Simulation summary

- aqueous half-reaction [MoO2F4]²⁻ + H⁺ + e⁻ ⇌ [MoOF4(OH)]²⁻: LC-ωPBE-D3(BJ)/SMD//B3LYP-D4 with no outer waters (remark: the same calculation in ωB97M-V/SMD missed its lab check; the method's mean absolute error on like measurements is 0.44 V) standard electrode potential vs SHE 0.43 V
- the aqueous half-reaction [AsO(OH)3] + 2 H⁺ + 2 e⁻ ⇌ [As(OH)3] + H2O: r2SCAN-D4/SMD//B3LYP-D4 with 12 explicit outer waters (remark: the method's mean absolute error on like measurements is 0.30 V; a structure keeps a stray imaginary mode) standard electrode potential vs SHE 0.35 V
- the aqueous half-reaction [Cu(C2H4N4)(H2O)5]²⁺ + e⁻ ⇌ [Cu(C2H4N4)(H2O)2]⁺ + 3 H2O, ligand, in any protonation state: 3-amino-1,2,4-triazole: ωB97M-V/SMD//B3LYP-D4 with no outer waters and a literature proton hydration energy (remark: this method missed its lab check; the method's mean absolute error on like measurements is 0.49 V) standard electrode potential vs SHE 0.82 V
- aqueous half-reaction [Ru(C5H7O2)(H2O)4]²⁺ + e⁻ ⇌ [Ru(C5H7O2)(H2O)4]⁺, ligand, in any protonation state: acetylacetonate: ωB97M-V/SMD//B3LYP-D4 with 12 explicit outer waters (remark: the method's mean absolute error on like measurements is 0.19 V) standard electrode potential vs SHE 0.06 V
- aqueous half-reaction [Cu(C3H2O4)2(H2O)]²⁻ + e⁻ ⇌ [Cu(C3H2O4)2(H2O)]³⁻, ligand, in any protonation state: malonate: ωB97M-V/SMD//B3LYP-D4 with no outer waters and a literature proton hydration energy (remark: this method missed its lab check; the method's mean absolute error on like measurements is 0.49 V) standard electrode potential vs SHE -0.48 V
- aqueous half-reaction [RuF2(OH)2(H2O)2] + e⁻ ⇌ [RuF2(OH)2(H2O)2]⁻: LC-ωPBE-D3(BJ)/SMD//B3LYP-D4 with no outer waters and a literature proton hydration energy (remark: the same calculation in ωB97M-V/SMD missed its lab check; the method's mean absolute error on like measurements is 0.44 V) standard electrode potential vs SHE 0.05 V
- reduction [Pt(OH)$_5$(H$_2$O)]⁻ + 2 H⁺ + 2 e⁻ → [Pt(OH)$_3$(H$_2$O)]⁻ + 2 H$_2$O in aqueous solution: r2SCAN-D4/SMD//B3LYP-D4 with 12 explicit outer waters (remark: the method's mean absolute error on like measurements is 0.30 V) standard electrode potential vs SHE 0.57 V
- aqueous half-reaction [MoOF3(OH)(H2O)]⁻ + H⁺ + e⁻ ⇌ [MoF3(OH)2(H2O)]⁻: ωB97M-V/C-PCM//B3LYP-D4 with no outer waters (remark: the same calculation in ωB97M-V/SMD missed its lab check) standard electrode potential vs SHE -0.36 V
- aqueous half-reaction [Co(C6H5N3)(H2O)5]³⁺ + e⁻ ⇌ [Co(C6H5N3)(H2O)5]²⁺, ligand, in any protonation state: benzotriazole: r2SCAN-D4/SMD//B3LYP-D4 with no outer waters and a literature proton hydration energy (remark: the same calculation in ωB97M-V/SMD missed its lab check; the method's mean absolute error on like measurements is 0.26 V) standard electrode potential vs SHE 1.75 V
- half-reaction [Ni(OH)$_2$(H$_2$O)$_4$]⁺(aq) + H⁺(aq) + e⁻ → [Ni(OH)(H$_2$O)$_5$]⁺(aq): PBE0-D3(BJ)/SMD//B3LYP-D4 with no outer waters (remark: the same calculation in ωB97M-V/SMD missed its lab check; the method's mean absolute error on like measurements is 0.38 V) standard electrode potential vs SHE 2.29 V
- 1e⁻ reduction of aqueous [VOF$_2$(H$_2$O)$_3$]⁺: ωB97M-V/C-PCM//B3LYP-D4 with no outer waters and a literature proton hydration energy (remark: the same calculation in ωB97M-V/SMD missed its lab check) standard electrode potential vs SHE 2.07 V
- aqueous half-reaction [Cu(SO3)(H2O)3] + e⁻ ⇌ [Cu(SO3)(H2O)2]⁻ + H2O, ligand, in any protonation state: sulfite: r2SCAN-D4/SMD//B3LYP-D4 with 12 explicit outer waters (remark: the method's mean absolute error on like measurements is 0.30 V) standard electrode potential vs SHE 0.10 V
- the aqueous half-reaction [WO(OH)(H2O)4]²⁺ + H⁺ + e⁻ ⇌ [W(OH)2(H2O)4]²⁺: PBE0-D3(BJ)/SMD//B3LYP-D4 with 12 explicit outer waters (remark: the method's mean absolute error on like measurements is 0.19 V) standard electrode potential vs SHE -0.59 V
- aqueous half-reaction [Cu(C2H3O2)(H2O)5]⁺ + e⁻ ⇌ [Cu(C2H3O2)(H2O)] + 4 H2O, ligand, in any protonation state: acetate: LC-ωPBE-D3(BJ)/SMD//B3LYP-D4 with no outer waters and a literature proton hydration energy (remark: the same calculation in ωB97M-V/SMD missed its lab check; the method's mean absolute error on like measurements is 0.44 V) standard electrode potential vs SHE 0.70 V
- the aqueous half-reaction [Fe(H3SiO4)(H2O)5]²⁺ + e⁻ ⇌ [Fe(H3SiO4)(H2O)5]⁺, ligand, in any protonation state: silicate: PBE0-D3(BJ)/SMD//B3LYP-D4 with no outer waters and a literature proton hydration energy (remark: the same calculation in ωB97M-V/SMD missed its lab check; the method's mean absolute error on like measurements is 0.38 V) standard electrode potential vs SHE 0.91 V
- the aqueous half-reaction [WO(OH)2(H2O)3]²⁺ + H⁺ + e⁻ ⇌ [WO(OH)(H2O)4]²⁺: r2SCAN-D4/SMD//B3LYP-D4 with 12 explicit outer waters (remark: the method's mean absolute error on like measurements is 0.30 V) standard electrode potential vs SHE -0.42 V